Calculations on the reaction CH* → C* + H* on Si/Ti-terminated C54-TiSi2(131) (axes a < b < c) with harmonic transition-state theory on optB88-vdW//rev-vdW-DF2 (remark: the same calculation in rev-vdW-DF2 missed its lab check on barriers; the surface itself rearranges) yield a log10(k$_{rev}$/s⁻¹) at 300 °C, per site at unit coverages of 5.0.
With rev-vdW-DF2//r²SCAN+rVV10, we obtain for SnEt4 adsorbed on hydroxylated α-Al2O3(0001), with 15.3 bridging OH per nm² (adsorbed as the whole molecule, 0.73 per square nanometre) (remark: not checked against measurements) a ΔE$_{ads}$ (negative means binding) of -0.67 eV.